Calculated properties

| crystal | symmetry | functional | nearest neighbours (Ba–Zn) [Å] | nearest neighbours (Ba–Ag) [Å] |
|---|---|---|---|---|
| Zn4AgBa5 | P4/mmm | r2SCAN | 3.53 | 3.55 |